Calculated properties

The reaction Al(CH3)3(g) → Al(CH3)2* + CH3* (dissociative adsorption) at two bonded surface atoms (bare Si and bare Si) on hydrogen-passivated silicon (110) surface outside the reaction site (1.25 nm² cell) was studied in r2SCAN+rVV10, where its zero-point energy correction to the adsorption energy before reaction equals 0.00 eV and its ΔE_ZPE of the product state, referenced to the separated reactants equals 0.07 eV.